Q: What does r2SCAN meta-GGA give for interstitial B in cubic C [#227] (net spin 0 μB at charge -1 and 1 μB at charge -2, in a metastable form at charge -1) (remark: the same atoms are lower as another defect; one charge would lose its carrier to a band; such values missed their lab check)?
A: The relaxation energy in charge state -1, from the equilibrium geometry of charge state -2 is 0.20 eV, the Huang–Rhys factor in charge state -1, starting from the geometry of charge state -2 is 3.1, the effective vibrational energy ħΩ of the charge -1 state along the -1/-2 configuration coordinate is 64 meV, the relaxation energy in charge state -2, from the equilibrium geometry of charge state -1 is 0.22 eV, the Huang–Rhys factor in charge state -2, starting from the geometry of charge state -1 is 3.1 and the effective vibrational energy ħΩ of the charge -2 state along the -1/-2 configuration coordinate is 72 meV.

Q: What does HISS + one-dimensional multiphonon theory with HSE06 coupling give for a Cu-on-Ti substitution in rutile TiO2 [#136] (net spin 4 μB at charge +1 and 3 μB at charge 0) (remark: the same atoms are lower as another defect; a real capture probably passes through an excited state; depends on the cell's size; the host also self-traps holes; from an extrapolated curve; such values missed their lab check badly, and real capture can be far faster)?
A: The hole capture cross section by direct multiphonon emission at 300 K for the defect in charge state 0 is 6.5e-15 cm².

Q: What does optB88-vdW//rev-vdW-DF2 give for decomposition of adsorbed Ti(C6H6)2(NH3) to adsorbed Ti(C6H6)2 and adsorbed NH3 on N/Ti-terminated TiN(100) (remark: the same calculation in rev-vdW-DF2 missed its lab check)?
A: The reaction barrier measured from the adsorbed reactant is 0.17 eV.

Task: estimate the HSE06 ΔSCF on r2SCAN geometries result for an In atom (with a share of the trapped electrons; neighbours O at 2.10, 2.14, 2.26, 2.29 and 2.61 Å; nearest metal Zn at 2.87 Å; 1.84 Å from the defect) at an O vacancy with one H 2.3 Å away (charge -1; as H on metal; the missing O was bonded to 2 In and 2 Zn; the metals nearest to the vacant site are Zn at 1.6 Å, In at 1.8 Å, Zn at 1.9 Å, In at 2.3 Å and Ga at 3.4 Å) in amorphous InGaZnO4 (cooled at 270 K/ps) (remark: not checked against measurements; a learned potential made the glass; it may ionize in a larger cell; metals trap two of the electrons, and in HSE06 such forms are almost never as stable as charge +1; without the cell's charged background, about 0.2 eV higher per unit of positive charge).
Answer: In 3d core-level shift (CLS) from the mean In binding energy in the pristine film -0.77 eV

Q: What does r2SCAN+rVV10 give for an α-In2Se3-structured GaInSSe2 monolayer ordered Se-Ga-S-In-Se from its bottom face (the polar form is the one with its fourfold metal below, uniform polarization reversal at fixed lattice, starting with the fourfold metal below and sixfold above, s is the path length over all atoms) (remark: not checked against measurements)?
A: The energy with respect to the initial configuration at s = 4.24 Å is 598.9 meV per 5-atom cell.

Task: estimate the ωB97X-D3(BJ) result for the exchange reaction MoI4(g) + SiH(CH3)3(g) → MoHI3(g) + SiI(CH3)3(g).
Answer: molar reaction entropy ΔrS at T = 298 K and p = 1 bar 23.1 J/(mol K) and ZPE correction to ΔH_rxn -2.8 kJ/mol

Task: estimate the r2SCAN meta-GGA result for a Zn atom (neighbours O at 1.87, 1.88 and 1.93 Å; nearest metal Zn at 2.88 Å; 2.32 Å from the defect) at an O vacancy (charge +2; the missing O was bonded to 4 Zn; nearest metals Zn at 2.0 Å, Zn at 2.1 Å, Zn at 2.3 Å, Zn at 2.5 Å and Zn at 3.5 Å) in amorphous In-Zn-O with In:Zn = 1:2 (remark: not checked against measurements; a learned potential made the glass; includes a lasting rearrangement of the glass; without the cell's charged background, about 0.2 eV higher per unit of positive charge; with the core hole its sign may differ).
Answer: initial-state Zn 1s core-level binding energy shift relative to the Zn average in the defect-free film 1.07 eV and change in the atom's initial-state Zn 1s binding energy on introducing the defect 1.16 eV

Q: What does HSE06 at r2SCAN's lattice give for the Mn-B pair (Mn_Ga–B_Ga) in wurtzite GaN [#186] (charge +2, Cs symmetry)?
A: The average B–N bond length over 3 bonds to the defect B is 1.531 Å.

Task: estimate the HSE06 on r2SCAN geometries result for a Zn atom (bonded to 4 O; 3.66 Å from the defect) at an O vacancy (charge +2; the missing O was bonded to 2 Ga and 1 Zn; nearest metals Zn at 1.6 Å, Ga at 2.2 Å, Ga at 2.6 Å, Zn at 3.2 Å and Ga at 3.3 Å) in amorphous Ga-Zn-O with Ga:Zn = 1:1 (remark: such values missed their lab check; a learned potential made the glass; includes a lasting rearrangement of the glass).
Answer: C_Q (e²qQ/h) of ⁶⁷Zn 40.7 MHz

Task: estimate the r2SCAN meta-GGA result for Au substituted at the Hf position in non-crystalline Hf41Si11N48 (mean over sites) (remark: a learned potential made the glass).
Answer: QTAIM charge of Au -0.39 e, VB(Au) 22.9 Å³, local moment on the Au atom 0 μB and d_min(Au–X), X = any neighbouring atom 2.23 Å

Task: estimate the transition-state theory on PBEsol with r2SCAN+rVV10's prefactor result for one adsorbed titanium atom at a step with a triangular microfacet (B type) on the (111) surface of copper (remark: the same calculation in r2SCAN+rVV10 missed its lab check on barriers; only a scale, as the barrier is under 3 kT).
Answer: k_terrace per path for hopping (T = 25 °C) 6.9e+11 s⁻¹, k_terrace per path for hopping (T = 100 °C) 8.4e+11 s⁻¹, k_terrace per path for hopping (T = 250 °C) 1e+12 s⁻¹ and k_terrace per path for hopping (T = 400 °C) 1.2e+12 s⁻¹

Q: What does r2SCAN+rVV10 give for the reaction GeCl4(g) + H* → GeCl3* + HCl(g) (exchange with a surface group; the two bonds swap partners) at a surface Ge atom next to Si on Si(001)-2×1 with H termination (2.36 nm² cell) (remark: not checked against measurements)?
A: The reactant adsorption energy (negative if bound) is -0.34 eV and the reaction energy from separated reactants to separated products is -0.44 eV.

Q: What does rev-vdW-DF2 give for an ordered monolayer of the thiol C11H25NS (R-SH → RS* + ½ H2, R = 11-aminoundecyl) on pristine Ir(111) (3.93 molecules per nm², 1 per cell) (remark: this kind of calculation missed its lab check)?
A: The monolayer height, measured from the uncoated surface's highest atom to the molecules' highest atom with H omitted is 12.2 Å.

Q: What does HSE06 on r2SCAN geometries give for hexagonal SiC (4H, P6₃mc) with 3.0×10²¹ Ti atoms/cm³ occupying 6.25% of the C positions (periodic array of neutral dopants, site beside 4 Si (quasi-cubic), at the undoped r2SCAN lattice, site symmetry m, no spin-orbit coupling) (remark: not checked against measurements; the structure may be peculiar to so small a cell)?
A: The change in VBM energy due to doping, with the host atom cores as reference is -0.278 eV, the retained spectral weight at the valence band maximum (VBM) is 72 % and the Ti contribution to the valence band maximum is 2.6 %.

Task: estimate the r2SCAN+rVV10//rev-vdW-DF2 result for N2O adsorbed on Ru(0001) precovered with 3.1 Me-amd per nm² (1.59 nm² cell, Me-amd: N,N'-dimethylacetamidinate) (remark: the same calculation in rev-vdW-DF2 missed its lab check on clean surfaces).
Answer: adsorption energy E_ads (negative = bound) -1.50 eV

Task: estimate the r2SCAN on HSE06 geometries result for the vacancy-B pair (V_C–B_C) in 3C-SiC [#216] (3C polytype, charge 0, spin 1/2, about Cs symmetry, nucleus: Si with 2 C at 1.86 to 1.87 Å and 1 B at 1.92 Å, 3.0 Å from the atom with the most spin) (remark: the isotropic part lacks core polarization).
Answer: Si-29 contact hyperfine constant -116 MHz and ²⁹Si dipolar hyperfine coupling T (A∥ = a_iso + 2T) -13.4 MHz